Computed values

* trigonal Al$_{5}$Co in P$\bar{3}$m1, No. 164, (10$\bar{1}$0) slab, 4.9 Å thick layer: DFT (PBEsol) DOS within ~0.2 eV of E$_{F}$ 0.582 states/eV per atom, maximum atom-resolved spin moment 0.465 μ_B
* HfTiSe3Te in Pm: DFT (r2SCAN) DOS within ~0.2 eV of E$_{F}$ 0.200 states/eV per atom
* tetragonal Co$_{2}$CuTi$_{2}$ in P4/mbm, No. 127, (100) slab, 6.7 Å thick layer: DFT (r2SCAN) DOS within ~0.2 eV of E$_{F}$ 1.008 states/eV per atom
* rhombohedral B$_{2}$Pt$_{3}$ in R$\bar{3}$c, No. 167, (10$\bar{1}$0) slab, 3.4 Å thick layer: hybrid DFT (HSE06) DOS within ~0.2 eV of E$_{F}$ 0.236 states/eV per atom